HSE06+D3 run on ilmenite potassium metaantimonate finished: calculated least direct gap = 5.13 eV, density = 4.67 g/cm³, energy above competing phases = 6 meV/atom